Simulation summary

With DFT-PBEsol, we obtain for Al8 Ta2 W1 in No. 12 (-1% uniaxial deformation along [001]) a volume of 15 Å³ per atom.

With rev-vdW-DF2, we obtain for Mo1 Te6 V2 in No. 187 a net moment of 0.2 μB per atom.